Computed values

- Li2Ba2SbBi [P-6m2, #187], nickel dopant on a lithium site (NiLi) (next to 3 Bi), substitution level 1/8: PBEsol (remark: doubtful: the moment doesn't fit the electron count, so bands are partly filled on this k-mesh) net spin moment of the cell 0.767 μB, largest spin moment on one atom 0.444 μB
- ScZnCrO4 [Imma], neutral Zn-on-Sc antisite, 28-atom cell: optB88-vdW (remark: doubtful) net spin moment of the cell 0.111 μB, largest spin moment on one atom 2.535 μB
- Cr2Se3 [P-31c], Zn substituting for Cr (site 2 of 3), 1 in 16: HSE06 net spin moment of the cell 44.26 μB, largest spin moment on one atom 3.115 μB
- epsilon-InSe [P-6m2], Ta substituting for Se (site 2 of 2), 1 in 16: optB86b-vdW (remark: doubtful: the moment doesn't fit the electron count, so bands are partly filled on this k-mesh) net spin moment of the cell 0.557 μB, largest spin moment on one atom 0.207 μB
- Bi2SSe2 [C2/m], Ge substituting for Bi, 1 in 14: LDA (remark: doubtful: the moment doesn't fit the electron count, so bands are partly filled on this k-mesh) net spin moment of the cell 0.831 μB, largest spin moment on one atom 0.117 μB
- In2Ga5PAs6 [R3m, #160], neutral native arsenic interstitial (As_{i}), supercell of 42 atoms: MS-PBEl (remark: doubtful) net spin moment of the cell 0.333 μB, largest spin moment on one atom 0.050 μB
- Cs2PtSSe [Imm2, #44], neutral platinum monovacancy (VPt), supercell of 35 atoms: MS-PBEl (remark: doubtful: the moment doesn't fit the electron count, so bands are partly filled on this k-mesh) net spin moment of the cell 1.288 μB, largest spin moment on one atom 0.147 μB
- HfSnS3Se [P-1, #2], nitrogen dopant on a sulfur site (NS) (site 1 of 3), substitution level 1/12: BEEF-vdW net spin moment of the cell 0.974 μB, largest spin moment on one atom 0.541 μB
- MgCdSSe [P3m1, #156], neutral hydrogen interstitial (H_{i}), supercell of 48 atoms: LAK (remark: doubtful: the moment doesn't fit the electron count, so bands are partly filled on this k-mesh) net spin moment of the cell 0.778 μB, largest spin moment on one atom 0.149 μB
- Ca-Au-Bi compound Ca8AuBi5 [I-4, #82], neutral bismuth monovacancy (VBi) (site 1 of 2), supercell of 28 atoms: r²SCAN (remark: doubtful) net spin moment of the cell 1 μB
- trilithium tantalate [I-43m, #217], zinc dopant on a lithium site (ZnLi), substitution level 1/12: r²SCAN net spin moment of the cell 1 μB, largest spin moment on one atom 0.411 μB
- rhombohedral Bi2Se3 [R-3m], V substituting for Bi, 1 in 14: rVV10 net spin moment of the cell 2 μB, largest spin moment on one atom 1.966 μB
- MgScAg2F7 [Imm2], O substituting for F (site 1 of 6), 1 in 28: r²SCAN net spin moment of the cell 1 μB, largest spin moment on one atom 0.463 μB
- NaSr3TaO6 (sodium strontium tantalum oxide) [R-3c, #167], neutral sodium monovacancy (VNa), supercell of 44 atoms: TASK net spin moment of the cell 0.999 μB, largest spin moment on one atom 0.128 μB
- CaAl2B2O7 [R32, #155], zinc dopant on an aluminum site (ZnAl), substitution level 1/8: PBEsol net spin moment of the cell 1 μB, largest spin moment on one atom 0.348 μB
- WMoS2Se2 [Pmn2_1, #31], scandium dopant on a tungsten site (ScW), substitution level 1/4: PBEsol+SOC (remark: doubtful) net spin moment of the cell 0.014 μB, largest spin moment on one atom 0.002 μB
- AZTS [I-42m, #121], bromine dopant on a sulfur site (BrS), substitution level 1/16: DD-RSH-CAM (remark: doubtful) net spin moment of the cell 0.500 μB, largest spin moment on one atom 0.107 μB
- Sc2PbHfO6 (scandium lead hafnium oxide) [R3, #146], manganese dopant on a scandium site (MnSc) (site 2 of 2), substitution level 1/8: r²SCAN+rVV10 net spin moment of the cell 4 μB, largest spin moment on one atom 3.533 μB
- Mo-Ru-Ni compound Mo2Ru3Ni [P-6m2, #187], tungsten dopant on a molybdenum site (WMo), 25% W-doped: HISS (remark: doubtful) net spin moment of the cell 2.357 μB, largest spin moment on one atom 0.975 μB
- In2PAs [Cm, #8], iron dopant on an indium site (FeIn) (site 1 of 8), substitution level 1/16: r²SCAN+rVV10 net spin moment of the cell 5 μB, largest spin moment on one atom 3.603 μB
- Gd2SiO5 [P21/c], F substituting for O (site 2 of 5), 1 in 20: PBEsol net spin moment of the cell 55 μB, largest spin moment on one atom 6.780 μB
- ZB indium monoarsenide, neutral indium monovacancy (VIn), supercell of 32 atoms: PBEsol (remark: doubtful) net spin moment of the cell 0.333 μB, largest spin moment on one atom 0.023 μB
- Bi3SbSeTe5 [Cm, #8], neutral bismuth monovacancy (VBi) (site 2 of 3), supercell of 30 atoms: optPBE-vdW (remark: doubtful: the moment doesn't fit the electron count, so bands are partly filled on this k-mesh) net spin moment of the cell 0.522 μB, largest spin moment on one atom 0.073 μB
- tribarium silicate [I4/mcm, #140], magnesium dopant on a silicon site (MgSi), substitution level 1/4: r²SCAN+rVV10 net spin moment of the cell 2 μB, largest spin moment on one atom 0.286 μB